When rhombohedral Ba2BiTaO6 is calculated with DFT (r2SCAN), the onset energy of strong light absorption (abs. coeff. 10/μm) is 3.600 eV, the reflectance at 589 nm is 16.68 %, the n(589 nm) is 2.380, the optical extinction coefficient at a wavelength of 589 nm is 0.000, the n(193 nm) is 1.876 and the optical extinction coefficient at a wavelength of 193 nm is 1.509.

We ran LDA (VWN) on tetragonal Zn3BeN2O (space group P4/mmm) and found that its density of states within about 0.2 eV of the Fermi energy is 0.069 states/eV per atom.